Computed values

In the lab, GeS (Pnma) shows a cohesive energy of 715 kJ/mol (heats of formation).
Q: What does diffusion Monte Carlo give for orthorhombic GeS in Pnma (on the r2SCAN+rVV10 structure)?
A: The cohesive energy is 3.63 eV atom⁻¹.